monoclinic Al5Cu4Ir (space group C2/m) by r²SCAN → mean distance from the Ir site to its 10 nearest neighbours 2.567 Å
monoclinic NiIr2PtGe4 (space group Pm) by r²SCAN → mean distance from the Ir site to its 10 nearest neighbours 2.684 Å